Simulation summary

Fe2 Ni1 Ti1 (P4/mmm, #123) by r2SCAN → resistivity times mean free path along worst axis 10.3 ×10⁻¹⁶ Ω m², spin polarisation of current -43 %
Mg3 Pd2 Sn2 (C2/m, #12) by r2SCAN → resistivity times mean free path along worst axis 20.4 ×10⁻¹⁶ Ω m²
C1 Ni1 Sc2 Zn1 (P4/mmm, #123) by r2SCAN → resistivity times mean free path along worst axis 17.0 ×10⁻¹⁶ Ω m²
Cu1 Ni2 Zn8 (C2/m, #12) by r2SCAN → resistivity times mean free path along worst axis 11.0 ×10⁻¹⁶ Ω m²